Calculated properties

PBEsol run on Cu3AlNi2 (P3m1, #156) finished: single-crystal elastic constant C13 = 106.9 GPa, single-crystal elastic constant C33 = 315.8 GPa, single-crystal elastic constant C44 = 59.02 GPa, maximum local spin moment = 0.278 Bohr magnetons, Voigt-Reuss-Hill Poisson ratio ν_VRH = 0.329, longitudinal wave speed cL in a polycrystal = 5.617 km/s